Calculated properties

* a Ga vacancy near the interface of Al2O3 on As-terminated In0.5Ga0.5As(001), 5.4 Å into the In0.5Ga0.5As from interface 1, the upper As-terminated (001) face of In0.5Ga0.5As against Al2O3, at a site bonded to 4 As: TASK (remark: one site in one model; a metastable level in HSE06; the defect moves or rebonds away from this site; not converged with the cell's size; the same calculation in HSE06 missed its lab check) transition level above valence band of In0.5Ga0.5As (+1/0) 0.80 eV, transition level above valence band of In0.5Ga0.5As (0/-1) 0.23 eV